[r2SCAN] Rh2S3 in #148: conduction-band density-of-states effective mass = 1.6 m_0, effective conduction band density of states (300 K) = 5.1e+19 cm⁻³, energy separation between the two lowest conduction bands = 0.00 eV, effective mass of holes = 1.5 m_0, valence band DOS mass = 7.0 m_0, Nv at room temperature = 4.7e+20 cm⁻³
[r²SCAN+rVV10] Cs2LiBiBr6 in Fm-3m: conduction-band density-of-states effective mass = 1.5 m_0, effective conduction band density of states (300 K) = 4.8e+19 cm⁻³, energy separation between the two lowest conduction bands = 0.78 eV, effective mass of holes = 1.5 m_0, valence band DOS mass = 5.9 m_0, Nv at room temperature = 3.6e+20 cm⁻³
[r2SCAN] Sm2Bi2Ti3O12 in #139: conduction-band density-of-states effective mass = 1.1 m_0, effective conduction band density of states (300 K) = 3e+19 cm⁻³, energy separation between the two lowest conduction bands = 0.07 eV, effective mass of holes = 2.3 m_0, valence band DOS mass = 3.6 m_0, Nv at room temperature = 1.7e+20 cm⁻³
[r²SCAN+rVV10] K4Tm3ScSe8 in #166: conduction-band density-of-states effective mass = 1.1 m_0, effective conduction band density of states (300 K) = 3.1e+19 cm⁻³, energy separation between the two lowest conduction bands = 0.01 eV, effective mass of holes = 0.65 m_0, valence band DOS mass = 1.3 m_0, Nv at room temperature = 3.8e+19 cm⁻³
[r2SCAN] CuZn2InSe4 in I-42m: conduction-band density-of-states effective mass = 0.092 m_0, effective conduction band density of states (300 K) = 7e+17 cm⁻³, energy separation between the two lowest conduction bands = 1.75 eV, effective mass of holes = 0.83 m_0, valence band DOS mass = 1.8 m_0, Nv at room temperature = 6.1e+19 cm⁻³
[r2SCAN] Y3O4Cl in Cmcm: conduction-band density-of-states effective mass = 0.54 m_0, effective conduction band density of states (300 K) = 1e+19 cm⁻³, energy separation between the two lowest conduction bands = 0.48 eV, effective mass of holes = 2.2 m_0, valence band DOS mass = 2.2 m_0, Nv at room temperature = 8.3e+19 cm⁻³
[r²SCAN+U] ZrVO4 in P21/c: conduction-band density-of-states effective mass = 2.4 m_0, effective conduction band density of states (300 K) = 9.6e+19 cm⁻³, energy separation to the next conduction band of the same spin = 0.32 eV, effective mass of holes = 10 m_0, valence band DOS mass = 26 m_0, Nv at room temperature = 3.4e+21 cm⁻³
[r2SCAN] NaBaNdGe3O9 in #19: conduction-band density-of-states effective mass = 0.45 m_0, effective conduction band density of states (300 K) = 7.5e+18 cm⁻³, energy separation between the two lowest conduction bands = 0.75 eV, effective mass of holes = 21 m_0, valence band DOS mass = 14 m_0, Nv at room temperature = 1.3e+21 cm⁻³